## Si(SiH<sub>3</sub>)<sub>3</sub>-Cl + OH⁻ (Si-Cl cleavage in water, cluster model of halogen-etched Si), 1 additional explicit water molecule(s), etchant 1 mol/L, direct mechanism without adduct
ωB97M-V/C-PCM//B3LYP-D4 results
remark: this method missed its lab check; rough, as its top isn't a saddle; with so few waters the barrier may be far off
ΔG‡(25 °C, largest rise from reactants or any earlier minimum): 30.1 kJ mol⁻¹
log10(k<sub>Eyring</sub>/s⁻¹) per bond at 25 °C with 1 mol/L etchant: 7.5

## the aqueous oxidation of the Zn-Te bond of Zn(OH)(H2O)2-TeH (a cluster model of ZnTe) by H2O2, 3 further explicit waters, etchant at 1 mol/L, multistep oxidation
r2SCAN-D4/SMD//B3LYP-D4 results
remark: this method missed its lab check; the metal has fewer neighbors than in many solids, so may react far more easily than its film; the metal may hold too few waters; ωB97M-V's barriers on metals are below measured ones
ΔG‡(25 °C, largest rise from reactants or any earlier minimum): 46.2 kJ mol⁻¹
log10(k<sub>Eyring</sub>/s⁻¹) per bond at 25 °C with 1 mol/L etchant: 4.7

## aqueous Al-N scission with HCl as the etching species (Al(NH<sub>2</sub>)<sub>2</sub>(NH<sub>3</sub>)-NHAl(NH<sub>2</sub>)<sub>2</sub>(NH<sub>3</sub>) cluster for AlN), 3 additional explicit water molecules, 1 M preassociated etchant, direct pathway without adduct formation
ωB97M-V/C-PCM//B3LYP-D4 results
remark: this method missed its lab check; the metal has fewer neighbors than in many solids, so may react far more easily than its film; the metal may hold too few waters; ωB97M-V's barriers on metals are below measured ones; forms with a further bridge, which can be much lower, were left out
ΔG‡(25 °C, largest rise from reactants or any earlier minimum): 105.8 kJ mol⁻¹
per-bond log10 TST rate (rate in s⁻¹) for 1 M preassociated etchant at T = 25 °C: -5.7

## aqueous cleavage of the Si-O bond of Si(OH)3-OC(O)CH3 (a cluster model of deposited SiO2) by F⁻, explicit solvation by 3 further H2O, 1 mol dm⁻³ etchant, by an associative mechanism
r2SCAN-D4/SMD//B3LYP-D4 results
remark: this method missed its lab check
ΔG‡(25 °C, largest rise from reactants or any earlier minimum): 25.7 kJ mol⁻¹
log10(k<sub>Eyring</sub>/s⁻¹) per bond at 25 °C with 1 mol/L etchant: 8.3

## H<sub>3</sub>PO<sub>4</sub>-assisted hydrolysis of the Si–O bond at SiF<sub>2</sub>-O in ring SiF<sub>2</sub>O(SiH<sub>2</sub>O), a cluster model of strained SiO<sub>2</sub>, in aqueous solution, microsolvated by 3 extra waters, 1 mol/L etchant, associative route, not the most favorable path found
ωB97M-V/C-PCM//B3LYP-D4 results
remark: this method missed its lab check; rough, as a constrained structure stands in for a saddle
ΔG‡(25 °C, largest rise from reactants or any earlier minimum): 29.3 kJ mol⁻¹

## solution-phase oxidation by HO<sub>2</sub>⁻ of the Si–Ge linkage in SiH<sub>2</sub>(GeH<sub>3</sub>)–GeH<sub>3</sub> (a cluster mimicking SiGe, with water as solvent), stepwise oxidative pathway, 1 M etchant, 6 added explicit waters
r2SCAN-D4/SMD//B3LYP-D4 results
remark: this method missed its lab check; ωB97M-V's barriers for Ge and SiGe are far above those from measured etch rates
ΔG‡(25 °C, largest rise from reactants or any earlier minimum): 41.0 kJ mol⁻¹
log10(k<sub>Eyring</sub>/s⁻¹) per bond at 25 °C with 1 mol/L etchant: 5.6

## the aqueous cleavage of the Ti-O bond of Ti(OSiH3)2(OH)-OSiH3 (a cluster model of a silicate of Ti) by F⁻, 3 further explicit waters, etchant at 1 mol/L, a path on which the metal first binds the new group
r2SCAN-D4/SMD//B3LYP-D4 results
remark: this method missed its lab check; the metal has fewer neighbors than in many solids, so may react far more easily than its film; the metal may hold too few waters; ωB97M-V's barriers on metals are below measured ones; forms with a further bridge, which can be much lower, were left out
ΔG‡(25 °C, largest rise from reactants or any earlier minimum): 33.9 kJ mol⁻¹
log10(k<sub>Eyring</sub>/s⁻¹) per bond at 25 °C with 1 mol/L etchant: 6.9

## aqueous oxidation of the Si-C bond in Si(OH)<sub>2</sub>F-CH<sub>3</sub>, a cluster model of a low-k organosilicate, by H<sub>2</sub>O<sub>2</sub> with F⁻, 3 extra waters included explicitly, relative to the preassociated etchant at 1 M, multistep oxidation path
PBE0-D3(BJ)/SMD//B3LYP-D4 results
remark: this method missed its lab check
ΔG‡(25 °C, largest rise from reactants or any earlier minimum): 129.1 kJ mol⁻¹
per-bond log10 TST rate (rate in s⁻¹) for 1 M preassociated etchant at T = 25 °C: -9.8